rVV10 run on Ge1 Sb2 Se2 Te2, P_Te (site 1 of 2) in a sheet, 1 in 8 (remark: doubtful) finished: total spin magnetic moment of the cell = 0.098 Bohr magnetons, largest atomic spin magnetic moment = 0.010 Bohr magnetons